Simulation summary

1. TiTe2 [P63mc]: LDA (remark: without LO-TO splitting) ω_max(Γ) 287 cm-1
2. L21 TiCo2Al, under biaxial strain of +1.2% in the (001) plane: EAM (force field) lowest zone-center optical phonon frequency (negative if imaginary) 170.0 cm-1
3. monoclinic Hf2ZrTiS8 [No. 6]: rVV10 harmonic mean of the directional hole effective masses 0.709 m0, highest zone-center phonon frequency of the computed cell 332.6 cm-1
4. ZnIn4As4S [R3m], on the lattice of ZnIn4P4S: HSE06 computed band gap 0.81 eV